{"formula": "aqueous reaction SiF3-NHSiH3 + OH⁻ (Si–N scission, SiN_x cluster model)", "case": "3 further explicit waters, etchant at 1 mol/L, an alternative to the lowest path found, associative path", "xc": "ωB97M-V/C-PCM//B3LYP-D4", "remark": "this method missed its lab check; ωB97M-V's Si-N barriers are far below those from measured etch rates", "Gibbs free energy barrier at 25 °C (largest rise from the reactants or any preceding minimum) [kJ mol⁻¹]": 62.2}
{"formula": "CH3C(CH)O + O → CH3C(C)O + OH reaction with all species adsorbed on Co(0001)", "xc": "harmonic transition-state theory on RPBE//rev-vdW-DF2", "log10 of the forward rate coefficient in s⁻¹ per surface site at 200 °C, for unit coverages of the reactants": 0.4, "log10 of the forward rate coefficient in s⁻¹ per surface site at 300 °C, for unit coverages of the reactants": 2.6, "log10 of the forward rate coefficient in s⁻¹ per surface site at 400 °C, for unit coverages of the reactants": 4.2, "lg(k_rev/s⁻¹) at 300 °C, site-normalised, unit coverages": 5.1}
{"formula": "wurtzite-structure (B4) CoO(0001) with 5.7 bridging OH per nm², standing in for the native oxide of cobalt", "case": "inhibitor layer of (dimethylamino)trimethylsilane (bound by SiMe3(NMe2) + H* → SiC3H9* + C2H7N), 1.40 nm² cell", "xc": "rev-vdW-DF2//r2SCAN+rVV10", "remark": "r2SCAN+rVV10 missed its lab check on layers' densities and losses; this layer may not form; this method nearly closes the oxide's gap", "reaction energy per added molecule from 0 to 0.7 per nm² [eV]": -0.76, "reaction energy per added molecule from 0.7 to 1.4 per nm² [eV]": -0.70, "reaction energy per added molecule from 1.4 to 2.1 per nm² [eV]": -0.90, "reaction energy per added molecule from 2.1 to 2.8 per nm² [eV]": -1.05, "reaction energy per added molecule from 2.8 to 3.6 per nm² [eV]": 1.23}
{"formula": "non-crystalline InGaZnO4 with 6.9 surface OH groups per square nanometer", "case": "reaction O-H* + MoO2Cl2 → O-MoOCl2(OH)*, 1.16 nm² cell, gas at 10 Pa", "xc": "transition-state theory on HSE06-D3(BJ)//r2SCAN+rVV10", "remark": "r2SCAN+rVV10 missed its lab check on sticking probabilities; a lower path may exist; one patch of a glass that a learned potential made; the adsorbed molecule has a nearly broken bond; the slab has a lower form; with estimated vibrations", "log k (base 10, k in s⁻¹) for the surface reaction from the adsorbed state at 250 °C": 5.8}
{"formula": "the gas-phase reaction SiBr2I2 → SiBr2 + I2", "xc": "transition-state theory on PBE0-D3(BJ) with Lindemann falloff", "remark": "the same calculation in ωB97M-V missed its lab check on main-group rates", "log10(k/s⁻¹) at 300 °C and 100 Pa N2": -13.1}
{"formula": "Mo(110) (clean surface)", "case": "reaction [C6H5N]H* + InMe3 → [C6H5N]InMe2* + CH4 (InMe3 = trimethylindium) at a full inhibitor layer of aniline (bound by aniline → C6H6N* + ½ H2; 2.6 per nm²), 1.54 nm² cell, gas at 10 Pa", "xc": "transition-state theory on optB88-vdW//r2SCAN+rVV10", "remark": "not checked against measurements; its electronic state is in doubt; with estimated vibrations", "Ea(from adsorbed state, 250 °C) in the Arrhenius rate law [eV]": 1.36, "log k (base 10, k in s⁻¹) for the surface reaction from the adsorbed state at 250 °C": -2.3}
{"formula": "Ni-Al compound NiAl", "sg": "Pm-3m", "case": "Co diffusion by exchange with a vacancy, on Ni's site, paired with a vacancy of Ni", "xc": "optB86b-vdW on r2SCAN geometries", "remark": "not checked against measurements", "solute–vacancy binding enthalpy at 0 K (positive when the pair is bound) [eV]": 0.01}
{"formula": "Ge-doped t-Hf0.5Zr0.5O2 (P42/nmc, 3.12% Ge on cation sites)", "case": "stress-free, one quasi-random Zr16Hf15GeO64 cell", "xc": "LDA", "remark": "not checked against measurements", "tr(ε∞)/3": 5.39}
{"formula": "Ca-Ti co-doped wurtzite AlN with 25% Ca and 25% Ti on the cation sites", "case": "stress-free, one quasi-random Al24Ca12Ti12N48 cell", "xc": "r2SCAN", "remark": "the same calculation in r2SCAN+rVV10 missed its lab check", "kt^2 [%]": 11.3}
{"formula": "amorphous Y2Si2O7", "case": "reaction Si-O + H2O → Si-OH + H-O of one molecule with one Si-O bond, at one 1.62 Å bond picked for a low transition state, with the attacked Si bonded to 4 O, and the leaving O to 1 Si and 2 Y at angles of 94° and 126° to the bond", "xc": "PBE0-D3(BJ) on r2SCAN+rVV10 geometries", "remark": "barely checked against measurements; a learned potential made the glass; other bonds change too; probably about 0.2 eV too low, to judge by coupled cluster on molecules; the search is unsure in glasses with a metal; the attacked bond doesn't fully break", "TS energy (relative to the isolated molecule and bare glass) [eV]": 0.25}
{"formula": "(101) symmetric tilt grain boundary about the [010] axis in θ-CuAl2, with Cl replacing Cu", "case": "4.34 solute atoms per nm²", "xc": "PBEsol + Landauer transport", "remark": "the same calculation in r2SCAN missed its lab check on pure metals' clean boundaries; a lower structure of the clean boundary exists; the solute changed the boundary's structure", "additional specific resistance due to the solute [fΩ m²]": 0.246, "RA [fΩ m²]": 0.884, "average reflection probability R [%]": 47.2, "Landauer conductance per unit area [×10¹⁵ S/m²]": 0.5337}
{"formula": "rutile TiO2", "sg": "P42/mnm", "case": "interstitial Mo", "xc": "r2SCAN", "remark": "the spin is unsure; a lower state may be missing; the guest may have taken a host atom's site", "number of singly occupied orbitals in the +5 charge state": 1}